Relaxed structures from a DFT study of interstitial Cu at the Cd core of the 30° Shockley partial in CdTe (F-43m)

They can include metastable forms and reference structures, such as a clean host or a free molecule. Learned potentials proposed many of the starting structures, and made any amorphous part.

The defect in the dipole's cell (Cd288CuTe288, charge -1), relaxed in r2SCAN:
577
Lattice="24.8616 -22.7179 1.0841 23.4425 22.7179 -1.3517 0 0 18.5481" pbc="T T T"
Te 14.419 10.796 -0.653
Cd 33.178 11.88 -0.659
Te 27.89 7.089 -0.454
Cd 30.544 8.067 -0.525
Te 22.484 10.841 -0.485
Te 30.52 10.892 -0.546
Cd 17.105 11.737 -0.544
Cd 25.159 11.802 -0.485
Te 17.142 14.598 -0.533
Te 25.177 14.641 -0.458
Cd 19.83 15.55 -0.463
Cd 27.852 15.616 -0.501
Cd 27.96 4.258 -0.36
Cd 22.492 7.997 -0.45
Te 19.887 18.401 -0.378
Te 27.896 18.449 -0.417
Cd 22.58 19.372 -0.364
Cd 17.449 0.37 -0.061
Cd 25.514 0.471 -0.146
Cd 33.498 0.525 -0.107
Te 20.351 -4.251 0.121
Cd 23.008 -3.311 0.05
Te 36.649 -4.215 0.228
Cd 31.099 -3.352 0.16
Te 33.925 -8.055 0.253
Te 17.761 -8.032 0.344
Cd 36.613 -7.099 0.335
Cd 15.041 -3.246 0.341
Cd 12.415 -7.07 0.616
Cd 39.359 -3.369 0.644
Te 9.736 -8.025 0.736
Te 12.396 -4.274 0.689
Cd 7.133 -3.278 0.849
Te 39.598 -0.497 0.905
Te 47.586 -0.5 0.86
Cd 44.939 0.468 0.928
Te 7.23 -0.445 0.96
Cd 4.595 0.501 1.087
Te 4.87 3.334 1.329
Cd 7.593 4.249 1.337
Cd 39.956 4.386 1.33
Te 7.655 7.104 1.441
Te 39.928 7.188 1.414
Cd 37.242 0.769 1.573
Te 13.121 3.174 1.615
Te 37.254 3.524 1.642
Cd 10.375 7.965 1.556
Cd 34.537 8.141 1.637
Cd 13.079 11.775 1.647
Te 15.77 7.023 1.738
Te 34.53 10.951 1.651
Cd 15.781 4.157 1.781
Te 31.901 7.122 1.79
Cd 18.449 7.962 1.822
Te 18.456 10.819 1.782
Te 26.508 10.866 1.832
Cd 21.135 11.77 1.833
Cd 29.175 11.839 1.777
Te 29.182 14.667 1.811
Te 21.268 3.297 1.929
Cd 31.94 4.302 1.873
Te 23.863 7.077 1.875
Cd 26.53 8.031 1.862
Te 21.165 14.618 1.856
Cd 23.845 15.581 1.866
Te 23.899 18.423 1.949
Cd 26.582 19.403 1.911
Cd 13.601 0.305 1.988
Te 29.318 3.284 1.957
Cd 23.932 4.239 1.964
Te 26.879 -0.495 2.173
Te 34.881 -0.501 2.21
Cd 21.508 0.471 2.164
Cd 29.53 0.457 2.152
Cd 27.051 -3.328 2.346
Te 18.873 -0.488 2.252
Cd 24.398 -18.447 2.448
Te 24.383 -4.258 2.366
Te 32.52 -4.287 2.434
Cd 19.003 -3.31 2.446
Te 21.713 -19.42 2.521
Te 24.469 -15.609 2.531
Cd 27.155 -14.663 2.503
Te 27.17 -11.819 2.523
Cd 29.856 -10.896 2.544
Te 21.776 -8.028 2.539
Te 29.846 -8.045 2.49
Cd 24.446 -7.091 2.48
Cd 35.207 -3.359 2.508
Cd 19.174 -14.613 2.627
Te 35.254 -11.882 2.633
Cd 21.818 -10.855 2.568
Cd 32.533 -7.15 2.564
Te 16.366 -4.284 2.626
Te 19.142 -11.795 2.668
Te 37.955 -8.068 2.659
Cd 16.416 -7.092 2.671
Cd 13.77 -10.843 2.853
Te 13.75 -8.034 2.917
Cd 40.656 -7.168 2.859
Te 40.715 -4.304 2.947
Cd 43.423 -3.371 3.029
Cd 11.12 -3.274 3.034
Cd 8.41 -7.069 3.062
Te 8.437 -4.251 3.15
Te 43.596 -0.52 3.237
Cd 40.987 0.521 3.232
Te 11.186 -0.47 3.32
Cd 8.575 0.535 3.26
Te 3.264 -0.473 3.399
Cd 0.616 0.48 3.454
Te 41.186 3.325 3.633
Te 8.949 3.343 3.663
Cd 38.589 8.127 3.746
Cd 11.72 4.17 3.864
Te 11.705 7.038 3.898
Te 35.902 7.225 3.946
Cd 35.859 4.43 3.973
Cd 14.404 7.942 4.05
Te 14.416 10.816 3.978
Cd 33.179 11.882 3.978
Te 17.216 3.275 4.142
Cd 30.544 8.068 4.11
Te 30.521 10.893 4.09
Cd 17.1 11.752 4.093
Te 17.134 14.611 4.096
Cd 27.854 15.618 4.137
Te 33.289 3.327 4.197
Cd 19.884 4.214 4.239
Te 19.824 7.06 4.154
Te 27.891 7.086 4.178
Cd 22.499 8.003 4.191
Te 22.488 10.846 4.155
Cd 25.162 11.805 4.153
Te 25.179 14.643 4.181
Cd 19.824 15.552 4.174
Te 27.896 18.451 4.22
Te 25.308 3.296 4.289
Cd 27.961 4.254 4.266
Te 19.887 18.403 4.262
Cd 22.58 19.371 4.276
Te 14.903 -0.502 4.498
Te 22.874 -0.483 4.488
Te 30.879 -0.506 4.491
Cd 25.522 0.468 4.48
Cd 33.492 0.522 4.514
Cd 17.526 0.466 4.575
Cd 28.406 -18.446 4.737
Te 28.416 -4.266 4.678
Cd 23.019 -3.312 4.679
Cd 31.092 -3.344 4.72
Te 25.709 -19.404 4.761
Cd 20.429 -18.431 4.848
Te 28.488 -15.602 4.818
Cd 31.189 -14.68 4.848
Cd 25.826 -10.875 4.841
Te 25.799 -8.036 4.799
Cd 28.475 -7.107 4.799
Te 20.366 -4.261 4.761
Te 36.635 -4.221 4.846
Te 20.469 -15.603 4.938
Cd 23.15 -14.649 4.854
Te 23.148 -11.815 4.884
Te 31.214 -11.826 4.86
Cd 33.916 -10.932 4.948
Te 33.923 -8.062 4.877
Cd 20.427 -7.084 4.861
Cd 15.024 -3.279 4.943
Cd 17.8 -10.855 4.996
Te 17.765 -8.04 4.984
Cd 36.607 -7.102 4.961
Te 15.12 -11.78 5.159
Cd 12.417 -7.079 5.253
Te 12.392 -4.274 5.348
Cd 39.343 -3.384 5.259
Te 9.736 -8.021 5.374
Cd 7.136 -3.282 5.48
Te 39.595 -0.505 5.539
Te 47.585 -0.501 5.499
Te 7.246 -0.448 5.586
Cd 44.94 0.468 5.566
Cd 4.608 0.502 5.723
Cd 12.488 0.303 5.82
Te 4.881 3.334 5.966
Cd 7.609 4.244 5.994
Cd 39.955 4.386 5.969
Te 7.661 7.099 6.085
Te 39.928 7.188 6.052
Cd 37.237 0.764 6.195
Te 13.035 3.166 6.183
Cd 10.384 7.95 6.237
Te 37.254 3.52 6.277
Cd 34.537 8.144 6.273
Te 34.532 10.953 6.287
Cd 13.072 11.781 6.28
Cd 15.747 4.064 6.437
Te 15.745 6.961 6.374
Te 31.901 7.126 6.426
Te 18.444 10.801 6.414
Cd 29.176 11.836 6.414
Te 29.18 14.664 6.448
Cd 31.938 4.305 6.506
Te 23.869 7.075 6.511
Cd 18.415 7.939 6.46
Cd 26.536 8.028 6.496
Te 26.51 10.863 6.469
Cd 21.122 11.76 6.47
Te 21.158 14.611 6.491
Cd 23.839 15.578 6.503
Te 21.279 3.295 6.571
Te 29.312 3.299 6.595
Cd 23.942 4.237 6.6
Te 23.896 18.421 6.591
Cd 26.581 19.401 6.55
Te 26.87 -0.489 6.812
Te 34.875 -0.502 6.836
Cd 21.522 0.466 6.795
Cd 29.516 0.474 6.791
Te 18.885 -0.482 6.884
Te 24.371 -4.258 7.007
Te 32.49 -4.268 7.044
Cd 27.035 -3.322 6.981
Cd 24.396 -18.446 7.085
Cd 27.154 -14.661 7.135
Te 29.844 -8.04 7.118
Cd 24.443 -7.091 7.113
Cd 35.182 -3.369 7.112
Cd 18.99 -3.308 7.064
Te 21.712 -19.42 7.159
Te 24.468 -15.609 7.167
Te 27.17 -11.817 7.157
Cd 21.819 -10.855 7.207
Cd 29.854 -10.889 7.166
Te 21.774 -8.029 7.18
Cd 32.529 -7.126 7.165
Cd 19.174 -14.614 7.266
Te 35.252 -11.891 7.276
Te 19.143 -11.797 7.309
Te 37.952 -8.065 7.294
Cd 16.417 -7.077 7.3
Te 16.355 -4.272 7.255
Cd 13.771 -10.84 7.489
Cd 40.652 -7.163 7.492
Te 13.754 -8.031 7.555
Te 40.704 -4.3 7.575
Cd 8.407 -7.071 7.703
Cd 43.414 -3.371 7.662
Cd 11.082 -3.214 7.665
Te 8.424 -4.256 7.789
Te 43.593 -0.52 7.873
Cd 8.641 0.43 7.9
Cd 40.984 0.519 7.86
Te 3.268 -0.474 8.031
Cd 0.619 0.479 8.091
Te 11.231 -0.482 8.152
Te 8.93 3.284 8.313
Te 41.185 3.322 8.271
Cd 38.589 8.129 8.383
Cd 11.704 4.029 8.523
Cd 35.86 4.432 8.604
Te 11.712 6.948 8.552
Te 35.902 7.227 8.582
Te 14.412 10.803 8.604
Cd 33.179 11.88 8.615
Cd 14.387 7.927 8.67
Cd 30.545 8.068 8.748
Te 30.521 10.893 8.728
Cd 17.097 11.745 8.723
Te 17.131 14.607 8.726
Te 17.205 3.224 8.785
Te 33.288 3.333 8.831
Te 19.821 7.048 8.782
Te 27.891 7.091 8.819
Cd 22.494 7.995 8.823
Te 22.486 10.84 8.788
Cd 25.16 11.8 8.788
Te 25.178 14.639 8.816
Cd 19.821 15.552 8.807
Cd 27.853 15.616 8.773
Te 25.309 3.298 8.931
Cd 19.857 4.198 8.866
Cd 27.96 4.26 8.908
Te 19.871 18.403 8.9
Te 27.896 18.448 8.859
Cd 22.567 19.371 8.913
Te 14.865 -0.554 8.96
Te 22.868 -0.482 9.133
Te 30.873 -0.492 9.125
Cd 25.516 0.47 9.12
Cd 33.49 0.527 9.132
Cd 17.451 0.37 9.213
Te 28.399 -4.265 9.312
Cd 23.007 -3.312 9.319
Cd 31.066 -3.329 9.316
Te 25.709 -19.404 9.398
Cd 28.406 -18.448 9.368
Te 25.795 -8.038 9.434
Cd 28.468 -7.106 9.42
Te 20.35 -4.252 9.394
Cd 20.428 -18.433 9.487
Te 28.483 -15.602 9.452
Cd 23.151 -14.651 9.492
Cd 31.18 -14.677 9.477
Te 23.15 -11.817 9.521
Te 31.207 -11.821 9.488
Cd 25.828 -10.877 9.476
Te 33.91 -8.042 9.495
Cd 20.422 -7.075 9.499
Te 36.62 -4.212 9.464
Te 20.47 -15.605 9.576
Cd 33.898 -10.906 9.56
Cd 17.799 -10.848 9.632
Te 17.761 -8.032 9.618
Cd 36.593 -7.089 9.577
Cd 15.043 -3.245 9.615
Te 15.12 -11.778 9.796
Cd 12.416 -7.069 9.89
Cd 39.328 -3.375 9.88
Te 9.738 -8.025 10.01
Te 12.398 -4.274 9.963
Cd 7.134 -3.277 10.124
Te 47.584 -0.5 10.136
Te 39.596 -0.504 10.174
Te 7.23 -0.444 10.235
Cd 44.937 0.466 10.204
Cd 4.595 0.504 10.362
Te 4.872 3.338 10.604
Cd 7.594 4.257 10.612
Cd 39.955 4.385 10.606
Te 7.656 7.114 10.715
Te 39.928 7.187 10.689
Cd 37.241 0.769 10.828
Cd 10.374 7.981 10.826
Te 13.121 3.177 10.889
Te 37.252 3.524 10.911
Cd 34.538 8.143 10.91
Te 34.531 10.952 10.925
Cd 13.091 11.763 10.916
Te 15.77 7.025 11.006
Te 18.455 10.821 11.047
Cd 15.783 4.159 11.053
Cd 31.94 4.305 11.143
Te 23.865 7.076 11.149
Te 31.902 7.125 11.065
Cd 18.45 7.963 11.093
Cd 26.532 8.03 11.136
Te 26.509 10.865 11.107
Cd 21.135 11.77 11.104
Cd 29.176 11.838 11.051
Te 21.162 14.618 11.124
Te 29.183 14.667 11.085
Cd 23.844 15.581 11.138
Te 21.27 3.297 11.203
Te 29.313 3.302 11.236
Cd 23.934 4.238 11.237
Te 23.895 18.422 11.222
Cd 26.579 19.404 11.184
Cd 13.601 0.307 11.261
Cd 21.51 0.47 11.437
Cd 29.515 0.478 11.427
Te 18.874 -0.488 11.526
Te 26.87 -0.487 11.45
Te 34.873 -0.491 11.465
Te 24.368 -4.259 11.644
Cd 27.031 -3.319 11.619
Cd 24.396 -18.447 11.723
Te 29.829 -8.041 11.75
Cd 24.443 -7.091 11.749
Te 32.456 -4.253 11.657
Cd 35.139 -3.354 11.699
Cd 19.005 -3.31 11.72
Te 21.712 -19.422 11.798
Te 24.469 -15.609 11.805
Cd 27.155 -14.663 11.774
Te 27.172 -11.819 11.796
Cd 21.818 -10.856 11.842
Cd 29.855 -10.89 11.794
Te 21.775 -8.029 11.813
Cd 32.495 -7.103 11.756
Cd 19.174 -14.613 11.901
Te 35.25 -11.854 11.892
Te 19.142 -11.796 11.943
Te 37.958 -8.075 11.903
Cd 16.418 -7.091 11.945
Te 16.368 -4.283 11.9
Cd 13.771 -10.842 12.127
Cd 40.663 -7.17 12.127
Te 13.751 -8.033 12.191
Te 40.668 -4.304 12.211
Cd 8.411 -7.069 12.337
Cd 43.392 -3.376 12.302
Cd 11.121 -3.273 12.308
Te 8.439 -4.251 12.424
Te 43.587 -0.525 12.511
Cd 8.576 0.537 12.534
Cd 40.979 0.514 12.502
Te 11.186 -0.468 12.593
Te 3.263 -0.472 12.673
Cd 0.615 0.482 12.728
Te 8.949 3.347 12.936
Te 41.181 3.318 12.909
Cd 38.589 8.128 13.019
Cd 11.719 4.175 13.134
Cd 35.862 4.431 13.242
Te 11.704 7.046 13.167
Te 35.902 7.227 13.219
Te 14.423 10.811 13.248
Cd 14.408 7.933 13.322
Cd 33.18 11.883 13.252
Te 17.216 3.276 13.415
Te 19.824 7.062 13.425
Cd 30.545 8.069 13.385
Te 22.487 10.846 13.426
Te 30.521 10.894 13.365
Cd 17.11 11.747 13.363
Cd 25.161 11.804 13.427
Te 17.137 14.608 13.364
Cd 19.83 15.553 13.445
Cd 27.854 15.618 13.41
Te 33.29 3.332 13.471
Cd 19.884 4.215 13.512
Cd 27.959 4.26 13.548
Te 27.891 7.09 13.456
Cd 22.499 8.003 13.464
Te 25.178 14.642 13.453
Te 19.877 18.403 13.528
Te 27.897 18.45 13.491
Cd 22.573 19.372 13.546
Te 25.307 3.3 13.567
Te 14.904 -0.501 13.772
Te 22.872 -0.482 13.766
Te 30.871 -0.492 13.766
Cd 17.527 0.467 13.848
Cd 25.518 0.473 13.758
Cd 33.485 0.527 13.758
Cd 31.059 -3.324 13.945
Te 25.712 -19.402 14.036
Cd 28.408 -18.441 14.01
Te 20.364 -4.261 14.038
Te 28.398 -4.262 13.954
Cd 23.017 -3.311 13.961
Cd 20.424 -18.434 14.123
Te 28.491 -15.594 14.091
Cd 23.148 -14.651 14.128
Cd 31.19 -14.669 14.12
Te 31.209 -11.802 14.132
Cd 25.826 -10.877 14.112
Te 25.794 -8.037 14.073
Te 33.894 -8.012 14.123
Cd 20.428 -7.084 14.136
Cd 28.464 -7.101 14.053
Te 36.557 -4.241 14.084
Te 20.468 -15.605 14.212
Te 23.148 -11.816 14.158
Cd 33.933 -11.036 14.249
Cd 36.698 -7.192 14.237
Cd 15.025 -3.279 14.217
Cd 17.8 -10.854 14.27
Te 17.766 -8.039 14.259
Te 15.12 -11.779 14.433
Cd 12.417 -7.078 14.527
Te 9.736 -8.021 14.648
Te 12.392 -4.273 14.622
Cd 39.381 -3.402 14.568
Cd 7.136 -3.282 14.753
Te 39.581 -0.521 14.812
Te 47.581 -0.5 14.772
Cd 44.935 0.467 14.839
Te 7.246 -0.448 14.858
Cu 34.453 -5.597 15.009
Cd 4.608 0.504 14.995
Cd 12.487 0.304 15.092
Te 4.881 3.337 15.239
Cd 39.955 4.389 15.243
Cd 7.609 4.248 15.267
Te 39.928 7.19 15.326
Te 7.66 7.106 15.357
Cd 37.242 0.774 15.476
Te 13.034 3.167 15.453
Cd 10.387 7.937 15.515
Cd 34.537 8.143 15.547
Te 37.252 3.527 15.551
Te 15.746 6.96 15.649
Te 34.531 10.952 15.561
Cd 13.103 11.758 15.564
Cd 15.747 4.063 15.71
Te 31.901 7.124 15.702
Cd 18.416 7.937 15.734
Te 18.445 10.8 15.688
Te 26.508 10.865 15.744
Cd 21.124 11.76 15.743
Cd 29.175 11.836 15.688
Te 29.179 14.664 15.722
Te 21.277 3.297 15.846
Cd 31.939 4.303 15.784
Te 23.868 7.078 15.787
Cd 26.534 8.031 15.774
Te 21.159 14.611 15.764
Cd 23.84 15.578 15.775
Cd 26.582 19.401 15.82
Te 29.313 3.296 15.875
Cd 23.939 4.24 15.877
Te 23.897 18.421 15.857
Te 26.868 -0.486 16.092
Te 34.868 -0.479 16.111
Cd 21.519 0.468 16.072
Cd 29.514 0.472 16.075
Te 18.884 -0.481 16.158
Te 24.376 -4.257 16.288
Te 32.517 -4.274 16.272
Cd 18.988 -3.307 16.34
Cd 27.037 -3.315 16.267
Te 21.711 -19.421 16.432
Cd 24.395 -18.447 16.358
Te 24.467 -15.609 16.441
Cd 27.153 -14.663 16.411
Te 27.168 -11.818 16.432
Te 29.818 -8.044 16.39
Cd 24.445 -7.09 16.391
Cd 19.175 -14.613 16.54
Cd 21.819 -10.855 16.481
Cd 29.853 -10.899 16.458
Te 21.777 -8.028 16.456
Cd 32.486 -7.192 16.524
Te 16.354 -4.273 16.53
Cd 35.252 -3.279 16.478
Te 35.27 -11.891 16.579
Te 19.143 -11.796 16.582
Te 37.974 -8.084 16.597
Cd 16.418 -7.077 16.574
Cd 13.77 -10.839 16.763
Te 13.753 -8.03 16.829
Cd 40.683 -7.183 16.775
Te 40.711 -4.319 16.878
Cd 43.425 -3.372 16.938
Cd 11.082 -3.213 16.939
Cd 8.406 -7.071 16.977
Te 8.423 -4.256 17.062
Te 43.589 -0.522 17.147
Cd 40.979 0.517 17.133
Cd 8.641 0.43 17.172
Te 3.268 -0.474 17.303
Te 11.231 -0.481 17.424
Cd 0.619 0.48 17.362
Te 41.184 3.321 17.542
Te 8.929 3.284 17.584
Cd 38.588 8.129 17.657
Cd 11.705 4.022 17.797
Te 11.715 6.939 17.826
Cd 35.859 4.43 17.885
Te 35.901 7.226 17.857
Cd 14.389 7.92 17.949
Te 17.203 3.224 18.059
Te 33.289 3.326 18.109
Cd 19.855 4.199 18.141
Te 19.819 7.049 18.057
Te 14.863 -0.556 18.234
Te 25.308 3.298 18.206
Te 22.867 -0.481 18.408
Te 30.894 -0.528 18.392
Cd 28.406 -18.448 18.643
Te 28.432 -4.274 18.58
Te 25.709 -19.404 18.67
Te 28.483 -15.602 18.727
Te 25.799 -8.038 18.711
Cd 28.473 -7.117 18.724
Cd 20.427 -18.433 18.759
Te 20.47 -15.604 18.849
Cd 23.151 -14.651 18.766
Cd 31.181 -14.68 18.756
Te 23.15 -11.817 18.795
Te 31.207 -11.822 18.774
Cd 25.828 -10.878 18.754
Cd 20.422 -7.075 18.774
Cd 33.902 -10.925 18.872
Cd 17.798 -10.848 18.906
Te 15.119 -11.778 19.07
